| Formula | Space group | Case | Method | Remark | Result |
|---|---|---|---|---|---|
| RbLi2(BH4)3 | #180 | holes in the valence band | r2SCAN + spin-orbit coupling | - | Seebeck coefficient at 300 K (doping 1e+18 per cm³) 584 μV/K; Seebeck coefficient at 300 K (doping 1e+19 per cm³) 386 μV/K; Seebeck coefficient at 300 K (doping 1e+20 per cm³) 195 μV/K; Seebeck coefficient at 300 K (doping 1e+21 per cm³) 62 μV/K |
| Li4Ba3Sn8 | #12 | - | HSE06 + spin-orbit coupling | - | undoped Seebeck coefficient (300 K) -40 μV/K; undoped Seebeck coefficient (600 K) -53 μV/K; undoped Seebeck coefficient (900 K) -48 μV/K |
| BaIn2 | #74 | conduction-band electrons | r2SCAN + spin-orbit coupling | The undoped crystal's own electrons and holes change the coefficient by 10 μV/K or more up to 10²⁰ per cm³ at 300 K, up to 10²¹ at 600 K and up to 10²¹ at 900 K, and the second set's often at heavier doping and lower temperature too. Those values, of which some even have their sign reversed, hang on the overlap, and on giving electrons and holes the same relaxation time. r2SCAN can close a real gap. HSE06 gives these bands no gap | Seebeck coefficient at 600 K (doping 1e+18 per cm³) 2 μV/K; Seebeck coefficient at 600 K (doping 1e+19 per cm³) 2 μV/K; Seebeck coefficient at 600 K (doping 1e+20 per cm³) 1 μV/K; Seebeck coefficient at 600 K (doping 1e+21 per cm³) -11 μV/K |
| Sr3BiN | #194 | at T = 600 K | r2SCAN+rVV10 | - | frequency below which heat is carried (50%) 52 cm-1; frequency below which heat is carried (90%) 188 cm-1 |